Relaxed structures from a DFT study of these cases:
- MoCl5 adsorbed on a full inhibitor layer of 3-hexyne (bound by hexyne → C6H10*; 0.6 per nm²) on a disordered RuO2 layer on Ru(0001), with 3.8 OH per nm² (a model of ruthenium's native oxide)
- the reaction MoCl5 → MoCl4* + Cl* at a full inhibitor layer of 3-hexyne (bound by hexyne → C6H10*; 0.6 per nm²) on a disordered RuO2 layer on Ru(0001), with 3.8 OH per nm² (a model of ruthenium's native oxide)

They can include metastable forms and reference structures, such as a clean host or a free molecule. Learned potentials proposed many of the starting structures, and made any amorphous part.

A slab (C6Cl5H16MoO35Ru91, net moment 0.5 μB), relaxed in r2SCAN+rVV10 with the first 25 atoms held:
154
Lattice="13.485 0 0 -6.7425 11.6784 0 0 0 25" pbc="T T F"
Ru 1.348 0.779 6
Ru 4.045 0.779 6
Ru 6.742 0.779 6
Ru 9.439 0.779 6
Ru 12.136 0.779 6
Ru 0 3.114 6
Ru 2.697 3.114 6
Ru 5.394 3.114 6
Ru 8.091 3.114 6
Ru 10.788 3.114 6
Ru -1.349 5.45 6
Ru 1.348 5.45 6
Ru 4.045 5.45 6
Ru 6.742 5.45 6
Ru 9.439 5.45 6
Ru -2.697 7.786 6
Ru 0 7.786 6
Ru 2.697 7.786 6
Ru 5.394 7.786 6
Ru 8.091 7.786 6
Ru -4.046 10.121 6
Ru -1.349 10.121 6
Ru 1.348 10.121 6
Ru 4.045 10.121 6
Ru 6.742 10.121 6
Ru 8.097 1.541 8.05
Ru 2.673 1.57 8.048
Ru 5.389 1.558 8.032
Ru 1.332 3.894 8.026
Ru 4.031 3.887 8.044
Ru 6.745 3.893 8.033
Ru 9.435 3.886 8.017
Ru -2.69 6.234 8.031
Ru -0.014 6.245 8.022
Ru -1.353 8.566 8.049
Ru 1.352 8.561 8.024
Ru 6.745 8.555 8.02
Ru -5.386 10.906 8.038
Ru -2.698 10.904 8.044
Ru 10.789 1.535 8.083
Ru -0.006 1.551 8.083
Ru -1.363 3.893 8.052
Ru 2.731 6.23 8.05
Ru 5.403 6.2 8.077
Ru 8.072 6.242 8.065
Ru -4.053 8.563 8.082
Ru 4.074 8.583 8.073
Ru -0.001 10.895 8.052
Ru 2.721 10.891 8.095
Ru 5.395 10.912 8.077
Ru 9.447 5.424 10.036
Ru 1.335 5.505 10.017
Ru 6.689 0.746 10.104
Ru 1.351 0.772 10.123
Ru 4.011 0.833 10.094
Ru 5.467 3.062 10.1
Ru 8.093 3.057 10.063
Ru 10.749 3.104 10.059
Ru -0.052 3.229 10.103
Ru 6.76 5.343 10.145
Ru -1.372 5.459 10.116
Ru -2.686 7.743 10.125
Ru -0.008 7.794 10.115
Ru 2.779 7.771 10.101
Ru 1.263 10.028 10.123
Ru -3.966 10.127 10.14
Ru -1.294 10.143 10.111
Ru 6.813 10.2 10.075
Ru 12.17 0.845 10.229
Ru 9.419 0.852 10.189
Ru 2.545 3.137 10.152
Ru 4.1 5.409 10.171
Ru 5.418 7.678 10.151
Ru 8.151 7.763 10.174
Ru 4.234 10.037 10.277
O 2.615 10.76 11.371
O 8.728 2.232 11.868
O -0.484 3.997 11.947
O 9.536 4.964 11.925
O 6.487 0.583 12.026
O 3.91 1.148 12.035
O 1.217 5.959 11.973
O -3.022 9.989 11.959
O 1.257 0.781 12.128
O 2.231 3.323 12.138
O 5.662 7.305 12.067
O 3.026 7.856 12.054
O 11.963 1.155 12.193
Ru 4.144 3.141 12.193
O 8.368 7.56 12.211
Ru 6.765 8.864 12.243
O 4.997 9.878 12.221
O 6.877 4.713 12.334
O 4.224 5.161 12.414
Ru 6.397 11.314 12.409
Ru 6.704 2.493 12.492
Ru -0.24 7.389 12.615
Ru -3.106 8.044 12.615
Ru 1.719 9.277 12.584
Ru -2.082 5.314 12.693
Ru -0.842 10.417 12.708
Ru -3.98 11.501 12.87
O -5.601 10.179 13.068
Ru 0.955 4.456 13.177
Ru 2.692 6.361 13.22
Ru 8.325 5.733 13.254
O -1.446 8.62 13.417
O 11.019 3.554 13.487
Ru 5.779 5.942 13.466
O 0.754 10.486 13.648
Ru 9.196 2.762 13.696
O -0.505 5.751 13.75
O -3.331 6.45 13.724
O 5.137 2.559 13.806
O 1.318 7.744 13.753
H 7.722 0.748 14.046
O -2.221 11.156 13.988
Ru 11.994 1.971 14.091
O 7.552 1.703 14.187
H 4.772 0.375 14.271
O 10.169 1.378 14.34
O 12.621 0.073 14.43
O 0.411 2.879 14.353
O 4.299 6.992 14.378
H 5.307 3.265 14.473
O 8.54 4.249 14.514
O 2.401 4.903 14.585
O 7.193 6.86 14.64
H 5.092 11.24 14.671
Cl 2.075 0.481 15.041
O 5.79 4.775 15.105
H 4.182 6.687 15.289
H 1.976 5.228 15.406
H -4.591 8.629 15.475
C 7.198 6.411 15.913
Mo 1.138 2.605 16.073
C 6.448 5.267 16.136
Cl 11.959 2.497 16.33
H 7.445 9.152 16.327
C 8.37 8.582 16.432
H 6.51 2.543 16.52
Cl 3.371 2.947 16.507
C 8.101 7.137 16.849
H 9.052 6.588 16.898
H 8.056 3.186 17.07
Cl 0.702 4.67 17.083
H -4.492 9.078 17.175
C 6.993 3.123 17.306
C 6.374 4.521 17.421
H 5.321 4.427 17.706
Cl 0.886 1.199 17.854
H 7.678 7.099 17.856
H 6.876 2.587 18.248
H 6.878 5.095 18.199

A slab (C6Cl5H16MoO35Ru91, net moment 0.6 μB), relaxed in r2SCAN+rVV10 with the first 25 atoms held:
154
Lattice="13.485 0 0 -6.7425 11.6784 0 0 0 25" pbc="T T F"
Ru 1.348 0.779 6
Ru 4.045 0.779 6
Ru 6.742 0.779 6
Ru 9.439 0.779 6
Ru 12.136 0.779 6
Ru 0 3.114 6
Ru 2.697 3.114 6
Ru 5.394 3.114 6
Ru 8.091 3.114 6
Ru 10.788 3.114 6
Ru -1.349 5.45 6
Ru 1.348 5.45 6
Ru 4.045 5.45 6
Ru 6.742 5.45 6
Ru 9.439 5.45 6
Ru -2.697 7.786 6
Ru 0 7.786 6
Ru 2.697 7.786 6
Ru 5.394 7.786 6
Ru 8.091 7.786 6
Ru -4.046 10.121 6
Ru -1.349 10.121 6
Ru 1.348 10.121 6
Ru 4.045 10.121 6
Ru 6.742 10.121 6
Ru 5.393 1.55 8.029
Ru 1.337 3.898 8.028
Ru 4.036 3.894 8.039
Ru 6.747 3.888 8.048
Ru 9.433 3.88 8.015
Ru -2.682 6.229 8.022
Ru -0.018 6.243 8.027
Ru -4.045 8.544 8.038
Ru -1.344 8.569 8.05
Ru 1.356 8.571 8.04
Ru 6.745 8.557 8.016
Ru -5.379 10.919 8.039
Ru -2.699 10.888 8.042
Ru 0.003 1.542 8.063
Ru 8.09 1.546 8.068
Ru 10.778 1.548 8.076
Ru 2.669 1.566 8.069
Ru -1.362 3.896 8.053
Ru 2.734 6.228 8.054
Ru 5.405 6.206 8.083
Ru 8.072 6.239 8.058
Ru 4.072 8.589 8.065
Ru 0.005 10.896 8.079
Ru 2.709 10.89 8.101
Ru 5.387 10.917 8.063
Ru 9.437 5.43 10.03
Ru 1.341 5.524 10.025
Ru 6.807 10.258 10.049
Ru 4.031 0.871 10.103
Ru 5.453 3.061 10.09
Ru 8.087 3.057 10.104
Ru 10.746 3.102 10.061
Ru -0.043 3.197 10.073
Ru 2.562 3.157 10.145
Ru -2.688 7.749 10.09
Ru 5.425 7.7 10.145
Ru -0.004 7.797 10.11
Ru 2.767 7.784 10.092
Ru 8.169 7.78 10.139
Ru -4.03 10.096 10.085
Ru 1.322 0.824 10.211
Ru 6.683 0.752 10.153
Ru 12.165 0.813 10.176
Ru 9.423 0.858 10.203
Ru -1.305 5.439 10.164
Ru 4.112 5.445 10.189
Ru 6.774 5.361 10.151
Ru 1.252 10.019 10.18
Ru -1.312 10.105 10.159
Ru 4.245 10.059 10.274
O 2.617 10.803 11.37
O -0.574 4.282 11.768
O -2.614 9.931 11.836
O 8.791 2.238 11.938
O 9.478 5.119 11.938
O 4.019 1.328 11.974
O 1.215 6.088 11.994
O 6.556 0.585 12.098
O 2.228 3.475 12.117
O 5.679 7.422 12.065
O 2.96 7.997 12.051
O 11.893 1.12 12.199
Ru 4.143 3.315 12.191
O 8.408 7.666 12.169
Ru 6.825 8.96 12.218
O 5.092 9.972 12.195
O 1.305 1.016 12.252
O 6.876 4.834 12.307
Ru -3.899 11.519 12.334
O 4.208 5.311 12.399
Ru 6.528 11.383 12.384
Ru 6.79 2.531 12.492
Ru -3.013 8.062 12.617
Ru -2.143 5.503 12.69
Ru -0.25 7.52 12.658
Ru 1.723 9.402 12.745
Ru -0.859 10.424 12.822
O -5.382 10.274 12.888
O 10.993 3.665 13.243
Ru 0.875 4.561 13.153
Ru 2.672 6.47 13.247
Ru 8.29 5.877 13.258
Ru 5.761 6.06 13.453
O -1.45 8.673 13.578
Ru 12.072 2.107 13.806
O 5.168 2.673 13.752
Ru 9.302 2.814 13.751
O -0.545 5.849 13.757
O -3.383 6.544 13.801
O 1.294 7.837 13.842
O -2.515 11.222 13.87
O 0.115 3.046 14.05
O 0.661 10.495 14.08
H 4.493 0.405 14.234
H 7.645 0.883 14.201
O 7.61 1.853 14.256
O 12.89 0.302 14.392
H 5.379 3.361 14.427
O 8.479 4.319 14.352
O 4.265 7.03 14.422
H 4.299 8.002 14.448
Cl 3.288 10.111 14.471
O 2.326 4.915 14.574
O 7.134 6.99 14.668
H 5.432 11.456 14.782
O 10.541 1.942 14.855
O 5.775 4.849 15.058
H 1.959 5.265 15.398
H -4.091 8.162 15.645
C 7.123 6.503 15.921
Mo 1.089 10.183 15.933
H 7.98 9.173 15.971
C 6.391 5.33 16.102
Cl 6.117 0.035 16.409
C -4.818 8.446 16.408
Cl -0.582 8.662 16.418
H 7.306 2.774 16.563
C 7.926 7.227 16.946
Cl 9.11 0.083 17.027
Cl 2.356 8.556 17.044
H -4.272 8.935 17.214
H 8.427 3.901 17.331
C 7.429 3.465 17.396
C 6.345 4.554 17.369
H 8.637 6.519 17.39
H 5.356 4.096 17.451
H 7.257 7.518 17.765
H 6.469 5.234 18.214
H 7.361 2.893 18.322

A slab (C6Cl5H16MoO35Ru91, net moment 1.3 μB), relaxed in r2SCAN+rVV10 with the first 25 atoms held:
154
Lattice="13.485 0 0 -6.7425 11.6784 0 0 0 25" pbc="T T F"
Ru 1.348 0.779 6
Ru 4.045 0.779 6
Ru 6.742 0.779 6
Ru 9.439 0.779 6
Ru 12.136 0.779 6
Ru 0 3.114 6
Ru 2.697 3.114 6
Ru 5.394 3.114 6
Ru 8.091 3.114 6
Ru 10.788 3.114 6
Ru -1.349 5.45 6
Ru 1.348 5.45 6
Ru 4.045 5.45 6
Ru 6.742 5.45 6
Ru 9.439 5.45 6
Ru -2.697 7.786 6
Ru 0 7.786 6
Ru 2.697 7.786 6
Ru 5.394 7.786 6
Ru 8.091 7.786 6
Ru -4.046 10.121 6
Ru -1.349 10.121 6
Ru 1.348 10.121 6
Ru 4.045 10.121 6
Ru 6.742 10.121 6
Ru 8.097 1.541 8.05
Ru 2.672 1.57 8.048
Ru 5.388 1.558 8.031
Ru 1.332 3.895 8.027
Ru 4.031 3.888 8.044
Ru 6.747 3.892 8.034
Ru 9.435 3.885 8.016
Ru -2.69 6.235 8.03
Ru -0.012 6.246 8.023
Ru -1.353 8.565 8.049
Ru 1.351 8.56 8.026
Ru 6.745 8.555 8.019
Ru -5.384 10.906 8.039
Ru -2.699 10.904 8.045
Ru 10.79 1.534 8.083
Ru -0.006 1.551 8.087
Ru -1.363 3.892 8.052
Ru 2.73 6.23 8.05
Ru 5.404 6.2 8.075
Ru 8.071 6.242 8.065
Ru -4.053 8.565 8.081
Ru 4.074 8.583 8.072
Ru 0 10.896 8.05
Ru 2.722 10.89 8.095
Ru 5.395 10.911 8.076
Ru 9.449 5.422 10.035
Ru 1.335 5.504 10.02
Ru 6.687 0.743 10.105
Ru 1.351 0.772 10.129
Ru 4.011 0.833 10.094
Ru 5.467 3.062 10.098
Ru 8.093 3.057 10.063
Ru 10.749 3.104 10.058
Ru -0.052 3.231 10.108
Ru 6.76 5.341 10.146
Ru -1.376 5.464 10.112
Ru -2.687 7.743 10.122
Ru 5.419 7.676 10.149
Ru -0.01 7.793 10.118
Ru 2.78 7.769 10.1
Ru 1.264 10.027 10.121
Ru -3.961 10.127 10.147
Ru -1.29 10.142 10.108
Ru 6.813 10.197 10.072
Ru 12.168 0.843 10.232
Ru 9.42 0.851 10.187
Ru 2.547 3.138 10.151
Ru 4.101 5.408 10.17
Ru 8.155 7.763 10.175
Ru 4.235 10.033 10.274
O 2.617 10.756 11.37
O 8.734 2.207 11.868
O 9.558 4.944 11.919
O 6.486 0.56 12.022
O 3.915 1.143 12.032
O -0.464 3.972 11.968
O 1.218 5.956 11.978
O -3.023 9.962 11.967
O 1.253 0.782 12.136
O 2.244 3.323 12.137
O 5.675 7.292 12.063
O 3.033 7.855 12.052
O 11.946 1.144 12.195
Ru 4.151 3.128 12.197
O 8.384 7.556 12.207
Ru 6.772 8.856 12.236
O 5 9.866 12.217
O 6.892 4.695 12.329
O 4.234 5.152 12.413
Ru 6.393 11.308 12.407
Ru 6.716 2.468 12.482
Ru -0.243 7.385 12.634
Ru -3.086 8.016 12.621
Ru 1.722 9.27 12.581
Ru -2.052 5.296 12.693
Ru -0.845 10.386 12.704
Ru -3.982 11.486 12.849
O -5.603 10.173 13.062
Ru 0.974 4.453 13.185
Ru 8.342 5.713 13.245
Ru 2.704 6.359 13.219
O 11.042 3.561 13.524
Ru 5.794 5.928 13.46
O -1.444 8.607 13.459
O 0.757 10.477 13.642
Ru 9.227 2.72 13.69
O -3.312 6.421 13.725
O 5.154 2.544 13.8
O -0.49 5.742 13.768
O 1.33 7.741 13.758
H 7.718 0.718 14.023
O -2.219 11.154 13.973
Ru 11.994 1.951 14.096
H 4.78 0.379 14.235
O 7.563 1.675 14.17
O 12.617 0.046 14.421
O 10.178 1.369 14.414
O 0.46 2.872 14.382
O 4.318 6.987 14.369
H 5.334 3.251 14.464
O 8.518 4.201 14.473
O 2.42 4.91 14.59
O 7.215 6.841 14.628
H 5.086 11.212 14.655
Cl 2.071 0.434 15.043
O 5.801 4.764 15.098
H 4.202 6.686 15.281
H 1.993 5.234 15.409
H -4.666 8.676 15.474
C 7.229 6.385 15.901
Mo 1.177 2.575 16.074
C 6.471 5.249 16.127
Cl 12.029 2.424 16.35
H 7.412 9.113 16.437
H 6.582 2.528 16.5
Cl 3.415 2.911 16.461
C 8.358 8.569 16.458
H 9.125 6.582 16.793
C 8.155 7.099 16.823
H 8.107 3.196 17.077
Cl 0.748 4.628 17.1
H -4.473 9.05 17.184
C 7.042 3.112 17.297
C 6.396 4.499 17.409
H 5.343 4.387 17.682
H 7.791 7 17.847
Cl 0.966 1.192 17.882
H 6.919 2.569 18.234
H 6.881 5.078 18.195

A slab (C6Cl5H16MoO35Ru91, net moment 1 μB), relaxed in r2SCAN+rVV10 with the first 25 atoms held:
154
Lattice="13.485 0 0 -6.7425 11.6784 0 0 0 25" pbc="T T F"
Ru 1.348 0.779 6
Ru 4.045 0.779 6
Ru 6.742 0.779 6
Ru 9.439 0.779 6
Ru 12.136 0.779 6
Ru 0 3.114 6
Ru 2.697 3.114 6
Ru 5.394 3.114 6
Ru 8.091 3.114 6
Ru 10.788 3.114 6
Ru -1.349 5.45 6
Ru 1.348 5.45 6
Ru 4.045 5.45 6
Ru 6.742 5.45 6
Ru 9.439 5.45 6
Ru -2.697 7.786 6
Ru 0 7.786 6
Ru 2.697 7.786 6
Ru 5.394 7.786 6
Ru 8.091 7.786 6
Ru -4.046 10.121 6
Ru -1.349 10.121 6
Ru 1.348 10.121 6
Ru 4.045 10.121 6
Ru 6.742 10.121 6
Ru 5.392 1.552 8.029
Ru 1.337 3.898 8.026
Ru 4.036 3.895 8.039
Ru 6.748 3.887 8.049
Ru 9.433 3.88 8.015
Ru -2.682 6.228 8.022
Ru -0.019 6.243 8.028
Ru -4.045 8.543 8.037
Ru -1.344 8.568 8.049
Ru 6.744 8.555 8.013
Ru -5.377 10.92 8.036
Ru -2.699 10.89 8.039
Ru 0.006 1.541 8.063
Ru 8.092 1.546 8.067
Ru 10.777 1.547 8.075
Ru 2.668 1.565 8.069
Ru -1.362 3.896 8.054
Ru 2.734 6.231 8.053
Ru 5.405 6.206 8.082
Ru 8.072 6.239 8.058
Ru 1.358 8.574 8.051
Ru 4.07 8.589 8.066
Ru 0.012 10.892 8.082
Ru 2.705 10.887 8.097
Ru 5.383 10.919 8.059
Ru 9.438 5.429 10.033
Ru 1.342 5.527 10.024
Ru 6.805 10.256 10.035
Ru 6.679 0.748 10.15
Ru 4.03 0.871 10.104
Ru 5.455 3.064 10.092
Ru 8.091 3.055 10.107
Ru 10.746 3.1 10.061
Ru -0.041 3.197 10.072
Ru 2.565 3.156 10.139
Ru 6.775 5.361 10.149
Ru -2.691 7.747 10.092
Ru 5.421 7.7 10.144
Ru -0.006 7.798 10.113
Ru 2.76 7.793 10.098
Ru 8.172 7.78 10.139
Ru -4.032 10.101 10.078
Ru -1.314 10.104 10.149
Ru 1.323 0.82 10.228
Ru 12.164 0.815 10.167
Ru 9.425 0.85 10.207
Ru -1.307 5.44 10.169
Ru 4.111 5.445 10.188
Ru 1.251 10.015 10.215
Ru 4.242 10.065 10.272
O 2.624 10.815 11.384
O -0.579 4.274 11.769
O -2.592 9.919 11.832
O 8.807 2.23 11.934
O 9.49 5.109 11.941
O 4.029 1.326 11.98
O 1.213 6.083 11.99
O 6.535 0.563 12.076
O 2.236 3.474 12.106
O 5.677 7.431 12.062
O 2.914 8.038 12.067
O 5.116 9.982 12.148
O 11.902 1.134 12.189
Ru 4.145 3.311 12.197
O 8.418 7.66 12.168
Ru 6.836 8.964 12.205
O 1.323 1.029 12.268
O 6.88 4.839 12.294
Ru -3.891 11.513 12.329
O 4.207 5.313 12.395
Ru 6.543 11.4 12.369
Ru 6.808 2.497 12.477
Ru -3.003 8.053 12.625
Ru -2.138 5.498 12.702
Ru -0.244 7.517 12.656
Ru -0.858 10.399 12.801
Ru 1.751 9.418 12.865
O -5.376 10.276 12.881
Ru 0.875 4.55 13.146
Ru 2.669 6.473 13.244
O 11.011 3.681 13.295
Ru 8.29 5.872 13.251
Ru 5.764 6.066 13.446
O -1.435 8.661 13.6
O 5.204 2.702 13.744
Ru 12.068 2.098 13.815
Ru 9.313 2.799 13.775
O -0.534 5.841 13.76
O -3.383 6.541 13.809
O 1.284 7.816 13.865
O -2.513 11.183 13.866
O 0.122 3.026 14.041
O 7.698 1.698 14.159
H 4.476 0.336 14.311
O 8.474 4.3 14.342
O 0.519 10.489 14.274
O 12.847 0.264 14.364
H 5.395 3.416 14.401
O 4.267 7.036 14.404
H 4.281 8.018 14.416
Cl 3.438 10.018 14.44
O 2.344 4.9 14.551
O 7.144 6.997 14.637
H 5.351 11.401 14.66
O 10.544 1.929 14.881
H 7.194 1.826 14.987
O 5.785 4.866 15.055
H 1.984 5.232 15.385
H 8.131 9.136 15.758
C 7.141 6.521 15.902
C 6.41 5.358 16.099
Mo 0.281 10.541 16.057
Cl 5.728 0.883 16.284
H 9.032 7.004 16.684
C 7.822 8.787 16.744
Cl -1.666 9.549 16.738
H 7.848 3.099 16.835
Cl 1.329 8.641 16.818
C 7.98 7.269 16.868
H 6.784 9.087 16.903
Cl 8.639 0.069 17.136
H 5.507 3.907 17.319
C 6.356 4.59 17.375
H -5.04 9.289 17.483
C 7.649 3.808 17.638
H 8.508 4.476 17.718
H 7.747 6.93 17.879
H 6.167 5.281 18.202
H 7.562 3.24 18.564
